crystal & space group & method & result \\
\hline
SrHPO3·H2O & P21/c, #14 & r2SCAN+rVV10 & mean Bader charge (Sr) 1.70 e; mean Bader charge (H) 0.22 e; mean Bader charge (P) 3.67 e; mean Bader charge (O) -1.51 e \\
sodium aluminum antimonide Na2Al2Sb3 & P21/c, #14 & r2SCAN+rVV10 & mean Bader charge (Na) 0.84 e; mean Bader charge (Al) 1.68 e; mean Bader charge (Sb) -1.68 e \\
Ba(NO3)Cl & Pnma, #62 & r2SCAN & mean Bader charge (Ba) 1.68 e; mean Bader charge (N) 0.89 e; mean Bader charge (Cl) -0.78 e; mean Bader charge (O) -0.60 e \\
intermetallic La5Ni2Bi & I4/mcm, #140 & r2SCAN & mean Bader charge (La) 1.00 e; mean Bader charge (Ni) -1.63 e; mean Bader charge (Bi) -1.74 e \\
rubidium lithium beryllium chloride RbLiBe2Cl6 & R-3, #148 & r2SCAN+rVV10 & mean Bader charge (Rb) 0.88 e; mean Bader charge (Li) 0.92 e; mean Bader charge (Be) 1.72 e; mean Bader charge (Cl) -0.87 e \\
C32H24Cl2Cu2N4O6 & P-1, #2 & r2SCAN+rVV10 & mean Bader charge (N) -1.32 e; mean Bader charge (H) 0.19 e; mean Bader charge (Cu) 1.18 e; mean Bader charge (C) 0.23 e; mean Bader charge (O) -1.24 e; mean Bader charge (Cl) -0.74 e \\
K2BaCu(NO2)6 & Fmmm, #69 & r2SCAN+U & mean Bader charge (K) 0.93 e; mean Bader charge (Ba) 1.66 e; mean Bader charge (Cu) 1.08 e; mean Bader charge (N) 0.47 e; mean Bader charge (O) -0.62 e \\
titanium chromium platinum nitride Ti2CrPtN & P4/mmm, #123 & r2SCAN & mean Bader charge (Ti) 1.58 e; mean Bader charge (Cr) 0.95 e; mean Bader charge (Pt) -2.25 e; mean Bader charge (N) -1.86 e \\
Zr4Zn3 & P6/mmm & r2SCAN & mean Bader charge (Zr) 0.64 e; mean Bader charge (Zn) -0.85 e \\
silver tin chloride AgSn3Cl7 & P21, #4 & r2SCAN+rVV10 & mean Bader charge (Ag) 0.60 e; mean Bader charge (Sn) 1.30 e; mean Bader charge (Cl) -0.64 e \\
Ti9Ta4Al11 & Cmmm & r2SCAN & mean Bader charge (Ti) 0.80 e; mean Bader charge (Ta) -0.51 e; mean Bader charge (Al) -0.47 e \\
intermetallic Ca3Ag7Ga4 & C2/m, #12 & r2SCAN & mean Bader charge (Ca) 1.41 e; mean Bader charge (Ag) -0.52 e; mean Bader charge (Ga) -0.15 e \\
intermetallic La2Pd2Cu & Immm, #71 & r2SCAN & mean Bader charge (La) 1.33 e; mean Bader charge (Pd) -1.09 e; mean Bader charge (Cu) -0.47 e \\
Zr7Ta & Fm-3m & r2SCAN & mean Bader charge (Zr) 0.28 e; mean Bader charge (Ta) -1.85 e \\
Y3CF3 & R-3, #148 & r2SCAN & mean Bader charge (Y) 1.83 e; mean Bader charge (C) -2.50 e; mean Bader charge (F) -0.88 e \\
intermetallic Ti4MoBi2 & I4/mcm, #140 & r2SCAN & mean Bader charge (Ti) 1.05 e; mean Bader charge (Mo) -1.74 e; mean Bader charge (Bi) -1.23 e \\
sodium neptunium tin selenide Na3NpSn2Se6 & C2/m, #12 & r2SCAN+rVV10 & mean Bader charge (Na) 0.85 e; mean Bader charge (Np) 1.87 e; mean Bader charge (Sn) 1.04 e; mean Bader charge (Se) -1.09 e \\
intermetallic W5Mo6Cr & Immm, #71 & r2SCAN & mean Bader charge (W) -0.11 e; mean Bader charge (Mo) 0.03 e; mean Bader charge (Cr) 0.37 e \\
C15H16ClNO2S & P-1, #2 & r2SCAN+rVV10 & mean Bader charge (C) 0.00 e; mean Bader charge (H) 0.08 e; mean Bader charge (O) -1.39 e; mean Bader charge (N) -1.39 e; mean Bader charge (S) 3.14 e; mean Bader charge (Cl) -0.23 e \\
intermetallic NbVPd14 & P4/mmm, #123 & r2SCAN & mean Bader charge (Nb) 1.58 e; mean Bader charge (V) 1.33 e; mean Bader charge (Pd) -0.21 e \\
Ba6SbSe2I3 & C2/m & r2SCAN+rVV10 & mean Bader charge (Ba) 1.29 e; mean Bader charge (Sb) -1.92 e; mean Bader charge (Se) -1.54 e; mean Bader charge (I) -0.92 e \\
sodium platinum rhodium oxide NaPtRhO4 & Imma, #74 & r2SCAN & mean Bader charge (Na) 0.88 e; mean Bader charge (Pt) 1.54 e; mean Bader charge (Rh) 1.36 e; mean Bader charge (O) -0.95 e \\
yttrium ruthenium silicide Y3RuSi3 & C2/m, #12 & r2SCAN & mean Bader charge (Y) 1.56 e; mean Bader charge (Ru) -1.31 e; mean Bader charge (Si) -1.12 e \\
intermetallic Pt2Cu3Zn8 & C2/m, #12 & r2SCAN & mean Bader charge (Pt) -1.06 e; mean Bader charge (Cu) -0.04 e; mean Bader charge (Zn) 0.28 e \\
nickel plutonium hafnium sulfide NiPu2HfS5 & Cmc21, #36 & r2SCAN & mean Bader charge (Ni) 0.23 e; mean Bader charge (Pu) 1.73 e; mean Bader charge (Hf) 2.10 e; mean Bader charge (S) -1.16 e \\
nickel manganese oxide NiMn2O4 & Fdd2, #43 & r2SCAN+U & mean Bader charge (Ni) 1.35 e; mean Bader charge (Mn) 1.80 e; mean Bader charge (O) -1.24 e \\
Ag2Al2GeS6 & C2/m & r2SCAN & mean Bader charge (Ag) 0.44 e; mean Bader charge (Al) 2.37 e; mean Bader charge (Ge) 1.47 e; mean Bader charge (S) -1.18 e \\
lithium protactinium sulfide Li5PaS5 & C2/m, #12 & r2SCAN & mean Bader charge (Li) 0.90 e; mean Bader charge (Pa) 2.36 e; mean Bader charge (S) -1.37 e \\
mercury chloride Hg2Cl5 & C2/c, #15 & r2SCAN+rVV10 & mean Bader charge (Hg) 0.87 e; mean Bader charge (Cl) -0.35 e \\
intermetallic ScHf3Ir12 & P4/mmm, #123 & r2SCAN & mean Bader charge (Sc) 1.64 e; mean Bader charge (Hf) 1.90 e; mean Bader charge (Ir) -0.61 e \\
intermetallic Rh4ZnAl3 & I4/mmm, #139 & r2SCAN & mean Bader charge (Rh) -1.67 e; mean Bader charge (Zn) 0.46 e; mean Bader charge (Al) 2.07 e \\
thallium lead chromium chloride Tl2PbCrCl6 & P-1, #2 & r2SCAN+U+rVV10 & mean Bader charge (Tl) 0.78 e; mean Bader charge (Pb) 1.33 e; mean Bader charge (Cr) 1.40 e; mean Bader charge (Cl) -0.71 e \\